bare Mo(211) following nitrogen adsorption, 8.3 × 10¹⁴ cm⁻² N added, 0.97 nm² surface cell by rev-vdW-DF2//r2SCAN+rVV10 (remark: a rebuilt layer, which a real surface needn't reach; r2SCAN+rVV10 missed its lab check on level shifts; r2SCAN+rVV10's magnetism here may be an artefact) → work function Φ 4.77 eV, work function change relative to the unmodified surface 0.42 eV